First-principles data

1. monoclinic AlGaAsP in Pm, under uniaxial strain of -4.5% in the [010] direction: PBE hole mass (harmonic mean over directions) 0.226 m_e
2. orthorhombic MoWN2 in Pmc21, ε_biax = -2.4% in the (010) plane: LDA calculated band gap 0.00 eV
3. rhombohedral HfPbO2F2 in R3m: r2SCAN (remark: doubtful: it includes the strain energy of another functional's geometry) formation energy -3.11 eV per atom
4. tetragonal Ni12FeMn3 in P4/mmm, ε_biax = +1.5% in the (001) plane: SevenNet-l3i5 (machine-learned potential) volume 11.3 Å³ per atom